DFT results

PtAg3 (Pm-3m, no. 221), (311) surface, film thickness 3.6 Å by optB88-vdW -> theoretical band gap 0.00 eV
Li12Bi3Sb (Imm2, no. 44) by HSE -> theoretical band gap 0.81 eV
Y2NiSi2 (C2/m) by DFT-LDA -> theoretical band gap 0.00 eV
CdSeO4 (Pmn21) by HSE06@PBE -> theoretical band gap 4.06 eV
HfTiSnS6 (Cm), sheet, 2 layers by HISS -> theoretical band gap 1.87 eV
ScAlInGaO6 (R3, no. 146) by HSE -> theoretical band gap 4.78 eV
LaY4P5 (Immm), (001) surface, 10.0 Å film by HSE -> theoretical band gap 0.00 eV
Cu2CdSiS2Se2 (Fmm2, no. 42) by BEEF-vdW -> theoretical band gap 0.85 eV
Mg2Hg2Zn3S7 (Cm, no. 8) by HSE -> theoretical band gap 2.44 eV
Sr4Zn (I4/mmm, no. 139) by HSE -> theoretical band gap 0.00 eV
YHf2Zr3N6 (C2/m) by r²SCAN -> theoretical band gap 0.00 eV
LaPdSb2, (100) film, approximately 9 Å thick, with Sn on the outermost Sb sites by HSE -> theoretical band gap 0.00 eV